First-principles data

Task: estimate the r2SCAN+rVV10 result for monoclinic (P21/c) HfO2 with Ce on 12.5% of the cation sites (clamped to the polar phase's (001) plane at +2% biaxial strain, in its own lowest orientation, one quasi-random Hf28Ce4O64 cell).
Answer: average transverse effective charge Z*T of Ce 5.43 e, average transverse effective charge Z*T of Hf 5.20 e and average transverse effective charge Z*T of O -2.62 e

Task: estimate the a collision-limit estimate on r2SCAN-D4//PBE0-D3(BJ) result for the gas-phase reaction Y(acnac)3 → Y(acnac)2 + acnac (acnac: 4-methylamino-3-penten-2-onato) (remark: not checked against measurements; the functionals disagree widely).
Answer: log10(k∞,max/s⁻¹) at 200 °C -27.5, log10(k∞,max/s⁻¹) at 300 °C -19.0 and log10(k∞,max/s⁻¹) at 400 °C -13.0

Task: estimate the r2SCAN-D4//ωB97X-D3(BJ) result for the gas-phase dissociative ionization e⁻ + Mn(MeCp)(CO)2 → Mn(CO)2 + MeCp⁺ + 2 e⁻ (remark: not checked against measurements; a ground state's spin is unsure).
Answer: thermodynamic energy threshold E_thr at 0 K 11.32 eV

Task: estimate the RPBE on r2SCAN+rVV10 geometries result for a ferroelectric Pca2_1 Hf₀.₅Zr₀.₅O₂(001) film sandwiched between W(110) electrodes under short-circuit conditions (8 cation planes thick, ordered alloy, bcc W strained to fit the film, abrupt single-domain model, polarization counted from cubic fluorite, polarized from bottom to top, with one O moved from the film's outermost layer into the electrode at the bottom interface, one per 79 Å², neutral cell) (remark: not checked against measurements; the moved atom left the layer that it was put in; an unfinished lab check has two electrodes in the wrong order).
Answer: energy cost of moving the O atom from the film into the electrode 3.57 eV

Task: estimate the transition-state theory with Eckart tunneling on CCSD(T)//ωB97X-D3(BJ) result for the ligand-exchange pathway from GaF₃ + SiH₂Cl₂ to GaClF₂ + SiH₂ClF in the gas phase (remark: not checked against measurements; overstated, as the saddle lies below the reactants; its basis overbinds saddles with such heavy atoms, so the barrier is probably too low).
Answer: log10 k at 100 °C (high-pressure limit, k in cm³ molecule⁻¹ s⁻¹) -10.7, log10 k at 200 °C (high-pressure limit, k in cm³ molecule⁻¹ s⁻¹) -11.4, log10 k at 300 °C (high-pressure limit, k in cm³ molecule⁻¹ s⁻¹) -11.9 and log10 k at 400 °C (high-pressure limit, k in cm³ molecule⁻¹ s⁻¹) -12.2

Task: estimate the DD-PBE0 on HSE06 geometries result for the fluorine-fluorine pair (F_O–Fᵢ) in monoclinic HfO₂ (space group P2₁/c) (charge -1, spin 1/2, on the O site with 3 Hf at a mean 2.08 Å, about C1 symmetry, nucleus: F with 3 Hf at 2.19 to 2.65 Å, 1 F at 2.23 Å and 3 O at 2.35 to 2.47 Å, part of the defect, 2.65 Å from the atom with the most spin).
Answer: isotropic part of the fluorine-19 hyperfine coupling 26.8 MHz, ¹⁹F axial hyperfine parameter (A∥ − a_iso)/2 2.74 MHz and site spin magnetisation (Voronoi-cell integration) 0.006 electrons

Task: estimate the r2SCAN+rVV10//rev-vdW-DF2 result for the reaction Mo(OH)* + H* → Mo* + H₂O* on Si-terminated tetragonal MoSi₂(112) (remark: this method puts whole depositions too far uphill).
Answer: reaction energy with each species adsorbed separately 1.67 eV

Task: estimate the r2SCAN on r2SCAN+rVV10 geometries result for the reaction Al-O + CH3OH → Al-OCH3 + H-O of one molecule with one Al-O bond in amorphous Al2O3 (at one 1.81 Å bond picked as typical, with the attacked Al bonded to 4 O, and the leaving O to 4 Al at angles of 105°, 106° and 109° to the bond) (remark: the same calculation in r2SCAN+rVV10 missed its lab check on reaction energies; a learned potential made the glass; other bonds change too; the search is unsure in glasses with a metal; includes a lasting rearrangement of the glass).
Answer: ΔrE relative to the infinitely separated molecule and glass, negative if exoergic 4.68 eV